First-principles data

Within optB86b-vdW, monoclinic GeSe in Pm is found to have a net magnetic moment of 0.00 μB per atom. monoclinic GaAlTeSe₂ in Cc was studied in HSE06, where its computed band gap equals 1.82 eV. Within r2SCAN+rVV10, rhombohedral HfTiSe₃ in R3m (remark: the magnetic order is undecided) is found to have a net magnetic moment of 0.29 μB per atom. orthorhombic HfRu₅Cu₂ in Pma2 was studied in r²SCAN, where its energy above competing phases equals 72 meV/atom and its states at Fermi level equals 0.56 per eV per atom. Within r²SCAN, orthorhombic Sr₂Ga₂Te₅ in Pbca is found to have a formation energy of -1.04 eV per atom. Within r2SCAN+DMFT at 600 K with no U on the anions, paramagnetic, Mo2O3 in Pbcn (double counting: following, bands: r2scan, kelvin: 600) is found to have a paramagnet's gap by DMFT of 0.0 eV, a paramagnet's largest lasting local moment along one axis by DMFT of 2.05 μB and a largest instantaneous local moment along one axis by DMFT of 2.47 μB. Within PBEsol+DMFT at 600 K with a fixed double counting, rhombohedral NbCr₃C₃ in R3m (double counting: fixed, bands: pbesol, kelvin: 600) is found to have a magnetic ions' share of the states at the poorer edge of the gap by DMFT, taken as 0 if there is no gap or a wide band sets it of 0.00 %. Within r2SCAN+rVV10, the (212) surface plane of tetragonal Cu₂GeSb₂S₆ in P4̄2c (remark: perhaps lowered by a distortion) is found to have a surface energy of 0.51 J/m².